SiS₂, freestanding sheet, two layers, turned 180°, S over S / r²SCAN+D3(BJ) / electron affinity 5.04 eV